Calculations on orthorhombic Ti2ZrPb3O9 [Pmm2] with PBEsol+U yield a theoretical largest Eg near the Fermi energy of 2.374 eV and a theoretical HOMO-LUMO energy gap ΔEHL of 2.374 eV.